{"formula": "La3In2Ga2", "sg": "C2/m", "case": "(010) surface, 6.2 Å film", "xc": "BEEF-vdW", "work function [eV]": 3.41}
{"formula": "GeInTe3", "sg": "P21/m, monoclinic", "xc": "PBEsol", "cell volume per atom [Å3/atom]": 29.9}
{"formula": "AsGaInSb", "sg": "P4mm, tetragonal", "case": "(110)-oriented surface, 13.4 Å film", "xc": "r2SCAN", "specific surface energy [J/m^2]": 0.22}
{"formula": "Be4Li3NaSb4", "sg": "I4mm, tetragonal", "xc": "r2SCAN", "formation energy from the elements [eV/atom]": -0.27}
{"formula": "FeHfMnSi2", "sg": "I-4m2, tetragonal", "xc": "HLE17", "net magnetic moment μ [μB/atom]": 0.99}
{"formula": "Ag4Cd2SSeSi2Te6", "sg": "P1, triclinic", "xc": "PET-OMAD-S (machine-learned potential)", "speed of sound (shear waves, polycrystal) [km/s]": 1.578, "elastic Debye temperature θD [K]": 172.9}
{"formula": "La4Ni3O8", "sg": "I4/mmm", "case": "Ge substituting for Ni (site 1 of 2), 1 in 6", "xc": "r2SCAN", "DOS within ~0.4 eV of EF [states/eV per atom]": 0.122, "net μ_spin per cell [Bohr magnetons]": 3.502, "largest local spin magnetic moment μ_spin [Bohr magnetons]": 1.028}
{"formula": "La5Zn4Al", "sg": "P4/mmm", "case": "(110) surface, 10.4 Å film", "xc": "PBEsol", "specific surface energy [J/m^2]": 0.87}